According to DFT-r2SCAN, Ta2Mn3Ir (R-3m, no. 166) has a maximum atomic magnetic moment μ_max of 2.95 μB, a volume magnetization μ_0M of 0.00 T, a modulus of the electron spin polarization P(E_F) of 0.00 % and an energy gain of the FM state over the most stable alternative spin configuration of -63 meV per magnetic atom.
At the DFT-r2SCAN level, Mn3Fe3Ge2 (P-6m2, no. 187) shows a maximum atomic magnetic moment μ_max of 3.55 μB, a volume magnetization μ_0M of 1.19 T, a modulus of the electron spin polarization P(E_F) of 27 % and an energy gain of the FM state over the most stable alternative spin configuration of -11 meV per magnetic atom.
At the DFT-r2SCAN level, Gd2Pt2Cd (P4/mbm, no. 127) (remark: the magnetic order is undecided) shows a maximum atomic magnetic moment μ_max of 7.07 μB, a volume magnetization μ_0M of 0.00 T, a modulus of the electron spin polarization P(E_F) of 0.00 % and an energy gain of the FM state over the most stable alternative spin configuration of -2 meV per magnetic atom.
According to r²SCAN+rVV10, NbIn31Sn16S16 (P2) (remark: the magnetic order is undecided) has a maximum atomic magnetic moment μ_max of 1.08 μB, a volume magnetization μ_0M of 0.01 T, a modulus of the electron spin polarization P(E_F) of 81 % and an energy gain of the FM state over the most stable alternative spin configuration of 0.0 meV per magnetic atom.
At the DFT-r2SCAN level, V2Cu (Immm, no. 71) shows a maximum atomic magnetic moment μ_max of 1.11 μB, a volume magnetization μ_0M of 0.00 T and a modulus of the electron spin polarization P(E_F) of 0.00 %.
At the r²SCAN+rVV10 level, Cs4IrO4 (C2/m) (remark: the magnetic order is undecided) shows a maximum atomic magnetic moment μ_max of 1.17 μB, a volume magnetization μ_0M of 0.00 T and an energy gain of the FM state over the most stable alternative spin configuration of -5 meV per magnetic atom.
According to r²SCAN+rVV10, RhAl31Sb8As24 (R3m, no. 160) has a maximum atomic magnetic moment μ_max of 0.74 μB, a volume magnetization μ_0M of 0.00 T and an energy gain of the FM state over the most stable alternative spin configuration of -13 meV per magnetic atom.
At the DFT-r2SCAN level, Ti4Ta2Nb5 (P-1, no. 2) (remark: the magnetic order is undecided) shows a maximum atomic magnetic moment μ_max of 0.40 μB, a volume magnetization μ_0M of 0.12 T, a modulus of the electron spin polarization P(E_F) of 11 % and an energy gain of the FM state over the most stable alternative spin configuration of 0.0 meV per magnetic atom.
According to DFT-r2SCAN, Mg2VO3 (P-3m1) has a maximum atomic magnetic moment μ_max of 2.09 μB, a volume magnetization μ_0M of 0.00 T and an energy gain of the FM state over the most stable alternative spin configuration of -357 meV per magnetic atom.
According to r²SCAN+U, CuCd2(PO4)2 (P21/c) has a maximum atomic magnetic moment μ_max of 0.75 μB, a volume magnetization μ_0M of 0.00 T and an energy gain of the FM state over the most stable alternative spin configuration of -5 meV per magnetic atom.
According to DFT-r2SCAN, HoFeAl (Amm2, no. 38) (remark: 4f moments left out) has a maximum atomic magnetic moment μ_max of 2.80 μB, a volume magnetization μ_0M of 0.15 T, a modulus of the electron spin polarization P(E_F) of 9 % and an energy gain of the FM state over the most stable alternative spin configuration of -10 meV per magnetic atom. As measured, HoFeAl (MgZn2 type, P63/mmc) has a saturation moment per atom of 2.7 μB.
At the DFT-r2SCAN level, Ag7CoCr8Zr8S32 (Fmm2, no. 42) (remark: the magnetic order is undecided) shows a maximum atomic magnetic moment μ_max of 2.80 μB, a volume magnetization μ_0M of 0.00 T and an energy gain of the FM state over the most stable alternative spin configuration of -18 meV per magnetic atom.
According to r²SCAN+rVV10, VGa15Bi8P8 (C2, no. 5) has a maximum atomic magnetic moment μ_max of 1.88 μB, a volume magnetization μ_0M of 0.00 T and an energy gain of the FM state over the most stable alternative spin configuration of -4 meV per magnetic atom.
According to r²SCANh, VO2(B) (remark: the magnetic order is undecided) has a maximum atomic magnetic moment μ_max of 0.86 μB and a volume magnetization μ_0M of 0.35 T.
According to DFT-r2SCAN, Fe13Pt3 (Amm2, no. 38) has a maximum atomic magnetic moment μ_max of 3.03 μB, a volume magnetization μ_0M of 2.21 T, a modulus of the electron spin polarization P(E_F) of 50 % and an energy gain of the FM state over the most stable alternative spin configuration of 87 meV per magnetic atom.
At the DFT-r2SCAN level, Ca12V7TcO32 (P1, no. 1) (remark: the magnetic order is undecided) shows a maximum atomic magnetic moment μ_max of 0.88 μB, a volume magnetization μ_0M of 0.04 T and an energy gain of the FM state over the most stable alternative spin configuration of 0.0 meV per magnetic atom.
At the DFT-r2SCAN level, LiNi2F5 (Cmcm, no. 63) shows a maximum atomic magnetic moment μ_max of 1.70 μB, a volume magnetization μ_0M of 0.00 T and an energy gain of the FM state over the most stable alternative spin configuration of -19 meV per magnetic atom.
At the r²SCAN+U level, Gd2W4O15 (P21/c) (remark: the magnetic order is undecided) shows a maximum atomic magnetic moment μ_max of 6.87 μB, a volume magnetization μ_0M of 0.00 T and an energy gain of the FM state over the most stable alternative spin configuration of 0.0 meV per magnetic atom.
According to DFT-r2SCAN, PuCu5Al7 (Imm2, no. 44) has a maximum atomic magnetic moment μ_max of 4.91 μB, a volume magnetization μ_0M of 0.00 T, a modulus of the electron spin polarization P(E_F) of 0.00 % and an energy gain of the FM state over the most stable alternative spin configuration of -42 meV per magnetic atom.
At the DFT-r2SCAN level, MnGaF5 (C2/c) shows a maximum atomic magnetic moment μ_max of 4.16 μB, a volume magnetization μ_0M of 0.00 T and an energy gain of the FM state over the most stable alternative spin configuration of -5 meV per magnetic atom.
At the DFT-r2SCAN level, Li5Ni7O12 (C2, no. 5) shows a maximum atomic magnetic moment μ_max of 1.59 μB, a volume magnetization μ_0M of 0.00 T and an energy gain of the FM state over the most stable alternative spin configuration of -54 meV per magnetic atom.
At the r²SCAN+U+rVV10 level, FeMoO4Cl (P4/nmm, no. 129) shows a maximum atomic magnetic moment μ_max of 3.93 μB, a volume magnetization μ_0M of 0.00 T and an energy gain of the FM state over the most stable alternative spin configuration of -38 meV per magnetic atom.
According to DFT-r2SCAN, 6H-Ba3ScIr2O9 (remark: the magnetic order is undecided) has a maximum atomic magnetic moment μ_max of 0.14 μB, a volume magnetization μ_0M of 0.04 T, a modulus of the electron spin polarization P(E_F) of 19 % and an energy gain of the FM state over the most stable alternative spin configuration of 1 meV per magnetic atom.
At the DFT-r2SCAN level, ZrNi15Sb4 (P4/mmm, no. 123) shows a maximum atomic magnetic moment μ_max of 0.14 μB, a volume magnetization μ_0M of 0.05 T and a modulus of the electron spin polarization P(E_F) of 17 %.